First-principles data

EAM (force field) predicts that Pd3NiAu2 in P4/mmm, tetragonal has a compression modulus of 170 GPa.
DFT-PBEsol predicts that W6IrRh in Pm-3 has a compression modulus of 327 GPa.
PET-OMAD-S (machine-learned potential) gives In8N7Sb in P-4m2, tetragonal a compression modulus of 109 GPa.
DFT (r2SCAN) predicts that CaNiN in P4/mmm, tetragonal has a compression modulus of 109 GPa.
DFT-PBEsol gives Ti2FeN in R-3m a compression modulus of 190 GPa.
PET-OMAD-S (machine-learned potential) predicts that NbVO5 in P4/nmm, tetragonal has a compression modulus of 84 GPa.
BEEF-vdW gives Ca2MnCl6 in R-3, rhombohedral a compression modulus of 17 GPa.
DFT-PBEsol gives SrPb2Te3 in Immm, orthorhombic (fixed SrSn2Te3 cell) a compression modulus of 50 GPa.